With PBEsol, we obtain for trigonal NaLiTeSe (space group P3m1) (superlattice period 4 + 4) a volume per atom of 25 Å³/atom.
With r2SCAN, we obtain for monoclinic Ta2Zr2Si3Ge (space group Pm) (remark: doubtful: it includes the strain energy of another functional's geometry) an enthalpy of formation of -0.4 eV per atom.